Computed values

Crystal & Symmetry & Theory & Superconducting T$_c$ within the isotropic approximation to Eliashberg theory [K] \\
\hline
IrInSn & F$\bar{4}$3m & isotropic Eliashberg theory in PBEsol & 1.2 \\
ordered LuSe$_{0.75}$S$_{0.25}$ & R$\bar{3}$m & isotropic Eliashberg theory in r2SCAN & 1.9 \\
LaAu & Cmcm & isotropic Eliashberg theory in PBEsol & 0.0 \\
NaY$_2$Po$_3$ & P$\bar{3}$m1 & isotropic Eliashberg theory in PBEsol & 0.0 \\
Zr$_2$As$_3$Se & P4mm & isotropic Eliashberg theory in PBEsol & 0.0 \\
Ba$_2$Cd & I4/mmm & isotropic Eliashberg theory in PBEsol & 0.2 \\
Ti$_3$ON & R3m & isotropic Eliashberg theory in PBEsol & 6.7 \\
MgHfSb & I4/mmm & isotropic Eliashberg theory in PBEsol & 0.0 \\
LuRu$_2$Ge$_2$ & I4/mmm & isotropic Eliashberg theory in PBEsol & 0.0 \\
Zr$_2$TiMoGa$_2$ & Immm & isotropic Eliashberg theory in r2SCAN & 0.9 \\
NaCa$_2$ & I4/mmm & isotropic Eliashberg theory in PBEsol & 0.0 \\
TiTaRu$_2$ & Fm$\bar{3}$m & isotropic Eliashberg theory in PBEsol & 7.6 \\
BaPdH$_2$ & P4/mmm & isotropic Eliashberg theory in PBEsol & 0.3 \\
C15 Laves phase BaPt$_2$ & - & isotropic Eliashberg theory in PBEsol & 0.0 \\
HfZrCu & Ima2 & isotropic Eliashberg theory in r2SCAN & 10.1 \\
LiNb2Se4 & P-3m1 & isotropic Eliashberg theory in PBEsol & 2.4 \\